Computed values

rev-vdW-DF2 gives Si2Ge3C3 in Cm an E_mix (ref. Si5C3 and Ge5C3, both I-42m) of 49.86 meV/atom.